r²SCAN predicts that Mg2ZnInGa (P21/m) has a bulk resistivity times mean free path along the axis where the product is largest of 20.1 ×10⁻¹⁶ Ω m².
r2SCAN+rVV10 gives Bi2HgSn2 (C2/m, no. 12) an Im ε_inter at ħω = 0.5 eV of 98, an Im ε_inter at ħω = 0.75 eV of 66, an Im ε_inter at ħω = 1 eV of 67, an Im ε_inter at ħω = 1.25 eV of 57, an Im ε_inter at ħω = 1.5 eV of 40 and an Im ε_inter at ħω = 2 eV of 19.
r²SCAN gives K3O7Si2Tb (P6_3/mcm, no. 193) a m*_DOS (electrons) of 0.57 m0, an effective conduction band density of states (300 K) of 1.1e+19 per cm³, a splitting between the lowest and second-lowest conduction bands of 0.52 eV, a hole mass of 2.2 m0, a m*_DOS,h of 2.6 m0 and a N_V (300 K) of 1e+20 per cm³.
r²SCAN gives Nb2NiPt9 (P4/mmm, no. 123) an orbital-resolved DOS at E_F for Nb 4d (eV⁻¹ per Nb atom) of 0.27, an orbital-resolved DOS at E_F for Ni 3d (eV⁻¹ per Ni atom) of 1.53 and an orbital-resolved DOS at E_F for Pt 5d (eV⁻¹ per Pt atom) of 0.37.
r2SCAN+rVV10 predicts that MoPdRb2S4 (Fddd, no. 70) has a barycentre of the filled part of the S 3p band referenced to the valence band edge E_v of -3.34 eV.
r²SCAN gives IrRh2Y (R-3m, no. 166) a real dielectric function ε_1(633 nm) of -11 and an imaginary part of the dielectric constant at a wavelength of 633 nm of 26.
r²SCAN gives ScTi2Pd9 (P4/mmm) an enthalpy of formation of -0.7 eV per atom.
r2SCAN+rVV10 gives Cl6CsHg2Li (R-3, no. 148) an average volume per atom of 31 Å^3/atom.
r²SCAN gives MoSi2Zr2 (P4/mbm, no. 127) a reflectivity at 450 nm of 49 %, a reflectivity at 550 nm of 52 %, a reflectivity at 633 nm of 52 % and a reflectivity at 650 nm of 52 %.
r²SCAN predicts that Mg6Pd5Zn (Immm, no. 71) has an enthalpy of formation of -0.6 eV per atom.
r²SCAN gives Ag4Zn6F19 (C2) a distance between the nearest zinc and fluorine atoms of 1.91 angstrom and a distance between the nearest silver and fluorine atoms of 2.07 angstrom.
r2SCAN+U gives Ge2O7SrV (C2, no. 5) a m*_DOS (electrons) of 5.1 m0, an effective conduction band density of states (300 K) of 2.8e+20 per cm³, a splitting between the lowest CB and the next like-spin CB of 0.00 eV, an E_CBM(opposite spin) − E_CBM of 0.83 eV, a hole mass of 16 m0 and a m*_DOS,h of 18 m0.